Computed values

At the PET-MAD-S 1.6 (machine-learned potential) level, Au₃In₃N₂P₂ [P4mm, #99] shows an E_form of 0.57 eV/atom.
According to PBE+D3, In₂Ga₃As₅ [C2, #5] has an E_form of -0.32 eV/atom.
According to PBE, In₃AlSbP₃ [Pmm2, #25] has an E_form of -0.23 eV/atom.
At the PBEsol level, CdHgZnSe₃ [P3m1, #156] shows an E_form of -0.45 eV/atom.
At the r²SCAN level, Mg₃Zn₂O₅ [R3̄m, #166] (remark: doubtful: it includes the strain energy of another functional's geometry) shows an E_form of -2.40 eV/atom.
At the PBE level, WMoO₆ [P2₁/m, #11] (P21/m ordering, 33% unlike pairs) (remark: doubtful: it includes the strain energy of another functional's geometry) shows an E_form of -1.98 eV/atom.
According to r²SCAN, ZrGeO₄ [P4̄m2, #115] (remark: doubtful: it includes the strain energy of another functional's geometry) has an E_form of -2.53 eV/atom.
At the r²SCAN level, MgFeCr₄O₈ [Imm2, #44] (remark: doubtful: it includes the strain energy of another functional's geometry) shows an E_form of -2.40 eV/atom.
According to LDA, Bi₄Se₃Te₃ [Pm, #6] (remark: doubtful: it includes the strain energy of another functional's geometry) has an E_form of -0.20 eV/atom.
According to LDA, InGa₃N₄ [R3m, #160] (remark: doubtful: it includes the strain energy of another functional's geometry) has an E_form of -0.58 eV/atom.
According to SCAN, SnMgO2 [P4/nmm] (remark: doubtful: it includes the strain energy of another functional's geometry) has an E_form of -1.98 eV/atom.
According to MACE-MPA-0 (machine-learned potential), K6BiAs [P4/mmm] has an E_form of -0.30 eV/atom.